DFT results

Calculations on SrYPd₂In₄ (Amm2) with r2SCAN yield a nearest neighbours (Pd–In) of 2.76 Å, a nearest neighbours (Sr–Pd) of 3.00 Å and a nearest neighbours (Y–Pd) of 3.00 Å.
With r2SCAN, we obtain for Sr2Pd4ZnIn3 (P-4m2) a unscreened plasma energy of free electrons of 4.68 eV, a least unscreened plasma energy over polarisations of 3.29 eV, a lowest plasmon of 10.54 eV, a plasmonic quality −ε1/ε2 at 633 nm of 1.1, a sunlight absorbed by an opaque piece of 30 % and a daylight through a 10 nm film of 43 %.